Simulation summary

formula  symmetry  theory  shear modulus μ [GPa]  Young's modulus E [GPa]  Poisson's ratio  density [g/cm^3]  bulk modulus [GPa]  universal elastic anisotropy index
CoAu2Zn8  Immm, #71  r2SCAN  30.8  84.6  0.37  10.1  107  3.2
Pt3Ge2Si2  C2/m, #12  r2SCAN  62.6  166  0.32  11.2  156  0.48
Ca3In2Ge4  C2/m  r2SCAN  24.4  63.1  0.29  4.85  49.8  1.4
ordered ZrNi2Ga0.5Al0.5  P-3m1, #164  r2SCAN  67.0  177  0.32  7.40  163  0.07
Sr4Zr4O11  P1, #1  r2SCAN  79.2  200  0.26  5.31  140  0.13
BeB2C2  Pmmn, #59  r2SCAN  163  386  0.18  2.33  173  3.8
Sr2CoIrSi2  P-4m2, #115  r2SCAN+rVV10  33.7  80.2  0.19  5.69  31.9  2.8
AgOF2  C2, #5  r2SCAN+rVV10  8.3  21.4  0.29  4.09  11.7  6.5